Calculated properties

PET-OMat-S (machine-learned potential) gives CsRbLi2Zn2S4 in C2 a volume of 24 A^3/atom. MS1 gives Cd2SeTe in I-42d a volume of 32 A^3/atom. r²SCAN predicts that Ir6Zn3Zr2Al in Immm has a volume of 15 A^3/atom. SCAN+rVV10 predicts that Mg2AsP3 in C2 has a volume of 22 A^3/atom.